Calculated properties

Within r2SCAN, Yb-124 (Ba2YbCu4O8) is found to have a Ba 5p orbital occupancy per atom of 5.9, an occupied Ba 5p band center relative to the Fermi level of -11.36 eV, an Yb 5d orbital occupancy per atom of 1.2, an occupied Yb 5d band center relative to the Fermi level of -4.02 eV, an Yb 4f orbital occupancy per atom of 13.1 and an occupied Yb 4f band center relative to the Fermi level of -1.88 eV.